Calculated properties

At the HSE06+D3(BJ) level, Cu2S3 (space group R-3m, rhombohedral) shows a calculated E_g of 0.00 eV.
According to rev-vdW-DF2, VW3S8 (space group P-6m2, hexagonal) (on the lattice of W3VSe8) has a calculated E_g of 0.00 eV.
At the TPSS level, TaNbO5 (space group Pm) (+2.4% biaxial strain in the (001) plane, other dimensions held) shows a calculated E_g of 1.63 eV.
According to HSE06, Bi2LiNa4Cs (space group P3m1, trigonal) (remark: doubtful: the gap is so narrow that the bands may be crossed or inverted) has a calculated E_g of 0.11 eV.
At the DD-RSH-CAM level, RhLuH6 (space group R-3m, rhombohedral) shows a calculated E_g of 1.75 eV.
At the HSE06+D3(BJ) level, PtHf2S2Se4 (space group Cm, monoclinic) (-2% uniaxial strain along [001]) shows a calculated E_g of 1.45 eV.
According to HSEsol, MnMgO2 (space group P2_1/m, monoclinic) has a calculated E_g of 3.71 eV.
According to LDA, Al8N2AsP3Sb2 (space group C2, monoclinic) (on the lattice of Ga8N2AsP3Sb2) has a calculated E_g of 0.83 eV.
At the rMS-RPBEl level, Lu3ScSb4 (space group Pm-3m) (+1.5% uniaxial strain along [111]) shows a calculated E_g of 0.00 eV.
According to HISS, V2Au (space group C2/m) (+0.5% biaxial strain in the (100) plane) has a calculated E_g of 0.00 eV.
At the HSE06+D3 level, Hf3Br2Cl4 (space group P3m1, trigonal) shows a calculated E_g of 1.13 eV.
At the SCAN level, PdTi austenite (at 2.5 GPa) shows a calculated E_g of 0.00 eV.
According to r2SCAN, BiSr2SbO6 (space group R-3, rhombohedral) (at 4 GPa) has a calculated E_g of 2.80 eV.
According to HSE06, WSe3O12 (space group C2, monoclinic) (-2% uniaxial strain along [001]) has a calculated E_g of 1.73 eV.
At the LAK level, Ir2NiSi2 (space group P3m1) shows a calculated E_g of 0.00 eV.
According to HSE06+D3, rhombohedral Sb2Te3 (space group R-3m) has a calculated E_g of 0.37 eV. Experiment gives it a band gap of 0.3 eV (300 K).
At the HSE06 level, TiMg2SiN4 (space group Pmc2_1, orthorhombic) shows a calculated E_g of 3.59 eV.
At the PBEsol+DMFT level, Ni2Ag2W (space group C2/m, monoclinic) shows a calculated E_g of 0.00 eV.
According to LDA, Ni2CoMoSi5 (space group Imm2, orthorhombic) (+2% biaxial strain in the (100) plane) has a calculated E_g of 0.00 eV.
At the PBEsol level, RhSn4 (space group P3121) (-1% biaxial strain in the (11-20) plane) shows a calculated E_g of 0.00 eV.
According to HSE06, alpha-NbO2 (space group I41/a) has a calculated E_g of 1.47 eV. Measurements on NbO2 (I41/a) find a band gap of 0.88 eV.
According to PBEsol+DMFT, IrRhSrGe2 (space group I-4m2, tetragonal) (+1.5% biaxial strain in the (110) plane, other dimensions held) has a calculated E_g of 0.00 eV.
At the TM level, MnNa2F6 (space group P-31m, trigonal) (spins alternating (10-10) planes) shows a calculated E_g of 2.85 eV.
At the TASK level, Ba2CaO3 (space group P-3m1) shows a calculated E_g of 3.62 eV.